Calculated properties

DFT (PBE) gives K<sub>2</sub>BaSi<sub>4</sub> (Ima2, #46) (+2.4% uniaxial strain along [010]) a strain energy of 1.122 meV atom⁻¹ and a σ (uniaxial, tension positive) of 0.479 GPa.

DFT (PBE) predicts that Cs<sub>2</sub>SnI<sub>6</sub> (cesium tin(IV) iodide) (Fm-3m, #225) (+0.5% biaxial strain in the (110) plane) has a strain energy of 0.100 meV atom⁻¹ and an average in-plane stress (tensile positive) of 0.066 GPa.

PET-OMat-S (machine-learned potential) predicts that W2Co2CuAl3 (Pmmm) (+1.5% biaxial strain in the (100) plane, other dimensions held) (remark: doubtful: it relaxed to a cell whose proportions differ from the given one's by over 8%) has a strain energy of 6.478 meV atom⁻¹ and an average in-plane stress (tensile positive) of 4.932 GPa.

r2SCAN meta-GGA gives ordered Sn<sub>0.5</sub>Si<sub>0.5</sub>O<sub>2</sub> (Pc, #7) (+3% biaxial strain in the (001) plane) a strain energy of 2.010 meV atom⁻¹ and an average in-plane stress (tensile positive) of 0.896 GPa.